Computed values

* Sn3AsO4F3 [R3]: SevenNet-0 (machine-learned potential) (remark: without LO-TO splitting) maximum zone-center phonon frequency (no LO-TO splitting) 764 cm⁻¹
* C15 LaFe2 [Fd-3m]: PBEsol mean atomic volume 16.1 Å³ per atom
* Ta6O [C2/m], at 3 GPa: PBEsol DOS within ~0.4 eV of E_F 0.653 states/eV per atom
* Tm2O2Te [P-3m1]: PBEsol calculated band gap 0.00 eV